Simulation summary

According to r2SCAN ΔSCF on r2SCAN+rVV10 geometries, a surface Si atom (bonded to Si and 2 Ge, and to N of the adsorbate; 0.4 Å below the adsorbate-free surface's top heavy atom) beside intact adsorbed SiMe3(NMe2) on adsorbate-free (100) surface of Si0.5Ge0.5 with p(2×2)-ordered tilted dimers (surface coverage 0.82 nm⁻²) (remark: its lab check passed, but had no case like this; one random arrangement of the alloy) has a binding energy Eb of the silicon 2p3/2 level with respect to the vacuum level of the surface without adsorbates (calibrated to one measured line) of 104.91 eV, a XPS chemical shift of Si 2p3/2 from the substrate component of 0.70 eV, an initial-state term of ΔEB(Si 2p3/2) relative to the substrate line of 0.60 eV and a final-state contribution to the Si 2p3/2 core-level shift relative to the substrate peak of 0.10 eV.

According to PBEsol ΔSCF on r2SCAN+rVV10 geometries, a surface Si atom (bonded to 3 Si, and to N of the adsorbate; 2.7 Å below the adsorbate-free surface's top heavy atom; one of 2 alike) beside reacted NF3 (split into N (on Si) and 3 × F (on Si)) on F-terminated Si(100)-(2×1) (one F per dimer atom) (surface coverage 0.85 nm⁻²) (remark: other products may be lower) has a binding energy Eb of the silicon 2p3/2 level with respect to the vacuum level of the surface without adsorbates (calibrated to one measured line) of 106.45 eV and a XPS chemical shift of Si 2p3/2 from the substrate component of 0.82 eV.

At the PBEsol ΔSCF on r2SCAN+rVV10 geometries level, a surface Si atom (bonded to 3 N, and to F of the adsorbate; 0.2 Å below the adsorbate-free surface's top heavy atom) beside the adsorbed product of the step WF5* → WF4* + F* (earlier: WF6 dissociates at its bond to F) on clean β-Si3N4(0001) slab (surface coverage 0.67 nm⁻²) (remark: its lab check passed, but had no case like this; the surface is metastable, as it has a lower form; the product may have lower forms) shows a binding energy Eb of the silicon 2p3/2 level with respect to the vacuum level of the surface without adsorbates (calibrated to one measured line) of 106.57 eV and a XPS chemical shift of Si 2p3/2 from the substrate component of -0.15 eV.